When a parallel bilayer of CdI2-type ZnCl2 on PtS2 midway between AbC AbC and AbC BcA stacking (atomic planes listed from the bottom, A/B/C for anions, layers strained to share one in-plane unit cell) is calculated with rev-vdW-DF2 (remark: not checked against measurements), the total energy referenced to the AbC AbC stacking order is 13.60 meV per unit cell, the interlayer spacing d (between the facing atomic planes) is 3.146 Å and the electrostatic potential difference (vacuum above minus vacuum below) is 153.9 mV.

When a bilayer of BiTeBr (Br-Bi-Te from the bottom) on BiTeBr (Te-Bi-Br from the bottom) in AbC BcA stacking (stacking listed bottom to top, anions in uppercase) is calculated with r²SCAN+rVV10 (remark: not checked against measurements), the total energy referenced to the AbC AbC stacking order is -1.38 meV per unit cell, the interlayer spacing d (between the facing atomic planes) is 2.986 Å, the interlayer C-mode frequency (rigid-layer approximation) is 12.0 cm^-1 and the interlayer breathing mode frequency in the rigid-layer approximation is 21.8 cm^-1.